First-principles data

Compound & Symmetry & Theory & Remark & Total magnetic moment per atom [μ_B/atom] \\
\hline
Pd2Cu8AgAu13 & Cmmm & r2SCAN & - & 0.00 \\
SrCu$_2$Al$_3$ & #191 & r2SCAN & - & 0.00 \\
Mg$_3$RuI$_8$ & #186 & HSE06+D3 & - & 0.00 \\
Pa$_2$ZrN$_3$ & #164 & r2SCAN & - & 0.00 \\
Y$_2$Th$_4$SnSe$_{12}$ & #12 & r²SCAN+rVV10 & - & 0.00 \\
ScGeBi & #63 & r2SCAN & - & 0.00 \\
CuAuAl$_2$O$_4$ & #166 & HSE06 & - & 0.00 \\
K4Ti7O14 & P21 & r2SCAN & the magnetic order is undecided & 0.00 \\
Ca5Ag12CdTe12 & P-31m & HSEsol & - & 0.00 \\
D019 YAl$_3$ & #194 & r2SCAN & - & 0.00 \\
Ga$_3$V$_5$O$_{12}$ & #24 & r²SCAN+U & - & 0.00 \\
Sm$_3$Si$_6$N$_{11}$ & #100 & r2SCAN & 4f moments left out & 0.00 \\
tetragonal Ta & #136 & r2SCAN & - & 0.00 \\
Ti$_4$NiCd$_2$ & #139 & r2SCAN & the magnetic order is undecided & 0.00 \\
rock-salt TiC & Fm-3m & r2SCAN & - & 0.00 \\
SrY$_2$Te$_4$ & #10 & r²SCAN+rVV10 & - & 0.00 \\